rev-vdW-DF2 predicts that Ga substituting for Al (next to 2 P and 2 Sb) in monoclinic AlIn$_{2}$PSb$_{2}$ (No. 8) (1 in 6) (remark: doubtful: it includes the strain energy of another functional's geometry) has a substitutional energy of 0.32 eV.

PET-OMat-S (machine-learned potential) gives Pb substituting for Ta in monoclinic C$_{4}$Ta$_{2}$Ti$_{3}$ (No. 12) (1 in 6) a substitutional energy of 4.99 eV.

DFT-PBEsol predicts that H substituting for O (site 3 of 3) in orthorhombic MgO$_{4}$Se (No. 62) (1 in 32) has a substitutional energy of 3.27 eV.

r²SCAN+rVV10 gives In substituting for Zn in rhombohedral Ni$_{3}$O$_{8}$SbZn$_{2}$ (No. 166) (1 in 4) (remark: not the ground state; doubtful: it includes the strain energy of another functional's geometry) a substitutional energy of -0.24 eV.

DFT-PBEsol gives Cu substituting for Ni in B20 NiSi (No. 198) (1 in 16) a substitutional energy of 1.59 eV.

DFT-HSE06 gives nickel substituting for rhodium in a sheet of RhAlCl6 (rhodium aluminum chloride) (1 in every 4 substituted) (remark: doubtful: it includes the strain energy of another functional's geometry) a substitutional energy of 0.83 eV.

rev-vdW-DF2 predicts that Al substituting for Sn (6-fold site) in rhombohedral P$_{2}$SbSn$_{4}$ (No. 166) (1 in 16) (remark: doubtful: it includes the strain energy of another functional's geometry) has a substitutional energy of -0.11 eV.

DFT-HSE06 predicts that Fe substituting for Si in Si2CN4 (Pc) (1 in 8) (remark: doubtful: two programs disagree under PBEsol) has a substitutional energy of 4.96 eV.

DFT (LDA) predicts that Ge substituting for Sb (site 4 of 4) in CdIn4Sb4S (Cm) (1 in 12) (remark: doubtful: it includes the strain energy of another functional's geometry) has a substitutional energy of 0.85 eV.

MACE-MPA-0 (machine-learned potential) gives Cs substituting for Ba in monoclinic BaCa$_{2}$Mg (No. 12) (1 in 8) a substitutional energy of 1.04 eV.

PET-OMAD-S (machine-learned potential) predicts that S substituting for Se in Ni5InSe (P4/mmm) (1 in 4) has a substitutional energy of -0.73 eV.

DFT (LDA) predicts that Ag substituting for Rh in hexagonal In$_{3}$Mg$_{3}$PdRh$_{2}$ (No. 189) (1 in 6) (remark: doubtful: it includes the strain energy of another functional's geometry) has a substitutional energy of 0.66 eV.

DFT-HSE06 predicts that As substituting for Se (site 2 of 3) in a sheet of PtSSe (1 in 9) (remark: doubtful: it includes the strain energy of another functional's geometry) has a substitutional energy of 1.25 eV.

AM05 gives Hf substituting for Ti (14-fold site) in tetragonal Si$_{4}$Ti$_{5}$ (No. 92) (1 in 20) (remark: doubtful: it includes the strain energy of another functional's geometry) a substitutional energy of 0.47 eV.

DFT (LDA) predicts that Si substituting for Sn (site 2 of 3) in orthorhombic ordered Sn$_{0.6}$Ge$_{0.4}$ (No. 22) (1 in 18) (remark: doubtful: it includes the strain energy of another functional's geometry) has a substitutional energy of 0.22 eV.

DFT-HSE06 predicts that Cd substituting for In in monoclinic Bi$_{2}$CuIn$_{2}$ (No. 15) (1 in 12) has a substitutional energy of 0.10 eV.

DFT-r2SCAN predicts that Nb substituting for vanadium in rhombohedral CrV$_{3}$Zr$_{2}$ (No. 166) (1 in 12) has a substitutional energy of 0.09 eV.

DFT-r2SCAN gives Cu substituting for Ir (next to 6 Ir and 6 Ta) in Ta4Ir5 (I4/mmm) (1 in 15) a substitutional energy of 1.70 eV.

DFT-PBEsol gives Br substituting for B in hexagonal BPt$_{2}$ (No. 194) (1 in 8) a substitutional energy of 4.33 eV.

r²SCAN+rVV10 predicts that Ge substituting for Si (next to 4 Ni, 2 Rh and 4 Si) in tetragonal NiRhSi$_{2}$ (No. 99) (1 in 16) has a substitutional energy of 0.59 eV.

DFT-HSE06 predicts that Pt substituting for Al in L21 AlCu$_{2}$Ti (1 in 8) (remark: doubtful: it includes the strain energy of another functional's geometry) has a substitutional energy of -0.51 eV.

r²SCAN+SOC gives I substituting for Te (next to 1 Ag and 2 In) in AgIn5Te8 (P-42m) (1 in 16) (remark: doubtful: it includes the strain energy of another functional's geometry) a substitutional energy of 0.32 eV.

DFT-r2SCAN gives W substituting for Mo in cubic CuMoZr$_{2}$ (No. 225) (1 in 8) a substitutional energy of 0.45 eV.

PET-MAD-S 1.6 (machine-learned potential) gives P substituting for Se (next to 4 Cu) in Cu4TeSe5 (Pmmn) (1 in 20) a substitutional energy of 0.93 eV.